* Sr2Au3Zn4Bi (space group P-4m2): DFT-r2SCAN formation enthalpy -0.49 eV per atom
* BiCa3P (space group #167): r²SCAN+rVV10 formation enthalpy -1.19 eV per atom
* Ga2Pd4Ca (space group #136): DFT-r2SCAN formation enthalpy -0.72 eV per atom
* Ti2CrIr2CuAl2 (space group P-4m2): DFT-r2SCAN formation enthalpy -0.75 eV per atom
* Ca4IrSn8 (space group Pmm2): DFT-r2SCAN formation enthalpy -0.46 eV per atom
* Ti2Nb5 (space group I4/mmm): DFT-r2SCAN formation enthalpy 0.03 eV per atom
* Cu3MnZr4 (space group #123): DFT-r2SCAN formation enthalpy -0.10 eV per atom
* NbTa3 (space group #123): DFT-r2SCAN formation enthalpy 0.00 eV per atom
* Fe2Si3 (space group P-3m1): DFT-r2SCAN formation enthalpy -0.17 eV per atom
* Pt2SrBa (space group #187): DFT-r2SCAN formation enthalpy -0.88 eV per atom
* GaZr4P (space group #124): DFT-r2SCAN formation enthalpy -0.87 eV per atom
* ReBrCl6 (space group #15): r²SCAN+rVV10 formation enthalpy -0.66 eV per atom
* Cs3NaPu2I9 (space group C2/m): r²SCAN+U formation enthalpy -1.63 eV per atom
* α-Ta5Si3 (space group #140): DFT-r2SCAN formation enthalpy -0.67 eV per atom; vs expt.: formation enthalpy = -335 kJ/mol (298 K)
* MgCu2Au2 (space group C2/m): DFT-r2SCAN formation enthalpy -0.23 eV per atom
* Ga3Au5Ba2 (space group #72): DFT-r2SCAN formation enthalpy -0.62 eV per atom
* ErSi2 (space group #191): DFT-r2SCAN formation enthalpy -0.52 eV per atom
* Ba3SrCa2Te6 (space group C2/m): r²SCAN+rVV10 formation enthalpy -2.02 eV per atom
* C8H16Cl2CuHg2N8 (space group P-1): r²SCAN+rVV10 formation enthalpy -0.11 eV per atom
* Gd2Te4SO14 (space group #2): DFT-r2SCAN formation enthalpy -1.89 eV per atom
* Ni7Ba3B2 (space group #166): DFT-r2SCAN formation enthalpy -0.03 eV per atom
* Ba2NaO (space group #67): r²SCAN+rVV10 formation enthalpy -1.43 eV per atom
* W6VNb (space group #65): DFT-r2SCAN formation enthalpy -0.06 eV per atom
* Mg2Pd2Si (space group C2/c): DFT-r2SCAN formation enthalpy -0.61 eV per atom
* Rb3TeF8 (space group I-42m): DFT-r2SCAN formation enthalpy -2.56 eV per atom
* Sr2NiPd2 (space group Immm): DFT-r2SCAN formation enthalpy -0.40 eV per atom
* MgNaRb2F6 (space group #225): DFT-r2SCAN formation enthalpy -2.93 eV per atom
* TlTcZr2 (space group #123): DFT-r2SCAN formation enthalpy -0.32 eV per atom
* Sn2AlAgSr (space group #119): DFT-r2SCAN formation enthalpy -0.31 eV per atom
* ThPb2Ba3O9 (space group #164): DFT-r2SCAN formation enthalpy -2.48 eV per atom
* Rh2Sr3Sb4 (space group #12): r²SCAN+rVV10 formation enthalpy -0.88 eV per atom
* Rb3AcAs2O8 (space group #164): DFT-r2SCAN formation enthalpy -2.18 eV per atom